DFT results

Compound; Symmetry; Theory; Result
Fe3CoPt4; Pmma; DFT-r2SCAN; "states at the Fermi level per eV per atom of its element (Fe 3d) 0.80; states at the Fermi level per eV per atom of its element (Co 3d) 0.63; states at the Fermi level per eV per atom of its element (Pt 5d) 0.25"
Ni4GaB; Immm; DFT-r2SCAN; "plasma frequency 3.76 eV; rms Fermi velocity 3.12 ×10⁵ m/s; resistivity times mean free path 11.6 ×10⁻¹⁶ Ω m²; lowest plasma frequency 2.98 eV; highest plasma frequency 4.72 eV; resistivity times mean free path along best axis 7.63 ×10⁻¹⁶ Ω m²"